According to HSE06, LaYO3 in Imma (ε_biax = -1% in the (100) plane) has a theoretical band gap of 5.39 eV. When NiO (rock salt, Fm-3m) is measured, the band gap is 3.7 eV. According to rev-vdW-DF2, NiO in I4/mmm (collinear up-up-down state) (remark: doubtful: the gap is so narrow that the bands may be crossed or inverted) has a theoretical band gap of 0.07 eV.